First-principles data

An interstitial Ir atom in monoclinic hafnia (P2_1/c) (charge 0, spin 1/2, about C1 symmetry, nucleus: Hf with 7 O at 2.09 to 2.27 Å and 1 Ir at 2.55 Å, 2.55 Å from the atom with the most spin) was studied in DD-PBE0 on HSE06 geometries (remark: hardly checked against measurements for such a metal; this charge is never the stable one; the isotropic part lacks core polarization), where its isotropic component of the ¹⁷⁷Hf hyperfine tensor equals 26.2 MHz and its axial part (A∥ − A_iso)/2 of the ¹⁷⁷Hf hyperfine tensor equals 5.04 MHz.